Computed values

crystal & space group & system & functional & remark & ΔE_sub [eV] \\
\hline
YRhSb & F-43m, No. 216 & La-for-Y substitution (LaY), 1 in 8 & rMS-RPBEl & doubtful: it includes the strain energy of another functional's geometry & 0.25 \\
TiRh₃ & Pm-3m, No. 221 & Pt-for-Ti substitution (PtTi), 1 in 8 & DFT-HSE06 & doubtful: it includes the strain energy of another functional's geometry & 3.27 \\
NbIrCu4 & F-43m & Pd substituting for Cu, 1 in 16 & r²SCAN+rVV10 & - & 0.32 \\
SnGe₂Si₅ & P3m1, No. 156 & Co-for-Si substitution (CoSi) (site 4 of 10), 1 in 30 & DFT (LDA) & doubtful: it includes the strain energy of another functional's geometry & 1.57 \\
HgZnSe₂ & P-4m2, No. 115 & Cl-for-Se substitution (ClSe), 1 in 16 & DFT-r2SCAN & doubtful & 0.22 \\
Hf₂Ge & I4/mcm, No. 140 & W-for-Ge substitution (WGe), 1 in 8 & rev-vdW-DF2 & doubtful: it includes the strain energy of another functional's geometry & 3.29 \\
BaCd₂ & Imma, No. 74 & La-for-Ba substitution (LaBa), 1 in 8 & DFT-PBEsol & - & 0.14 \\
InFeB₂O₆ & R-3, No. 148 & Mg-for-In substitution (MgIn), 1 in 7 & DFT-HSE06 & not the ground state; doubtful: it includes the strain energy of another functional's geometry & 0.31 \\
CdO & Fm-3m, No. 225 & F-for-O substitution (FO), 1 in 16 & DFT-r2SCAN & - & -1.14 \\
Y₆ScGaN₈ & R-3m, No. 166 & Si-for-N substitution (SiN) (site 2 of 4), 1 in 24 & DFT-r2SCAN & - & 6.63 \\
MgH₄O₂I₂ & C2/m, No. 12 & Te-for-I substitution (TeI), 1 in 6 & r²SCAN+D3(BJ) & doubtful: it includes the strain energy of another functional's geometry & 2.55 \\
Ti₂Co₄Al₃ & P-3m1, No. 164 & Sn-for-Al substitution (SnAl) (14-fold site), 1 in 12 & MACE-MPA-0 (machine-learned potential) & - & 1.34 \\
Y₂ZrPd₉ & P4/mmm, No. 123 & Pt-for-Pd substitution (PtPd) (site 4 of 4), 1 in 18 & SevenNet-0 (machine-learned potential) & - & -0.31 \\
In2GaP3 & P21 & Al substituting for Ga, 1 in 4 & r²SCAN+D3(BJ)-ATM & - & -0.48 \\
Mg3Zn8Al & R3m & Sn substituting for Al, 1 in 4 & r²SCAN+SOC & doubtful: it includes the strain energy of another functional's geometry & 0.34 \\
MgAl₂Se₄ & I-42m, No. 121 & P-for-Se substitution (PSe), 1 in 20 & MACE-MPA-0 (machine-learned potential) & - & 1.72 \\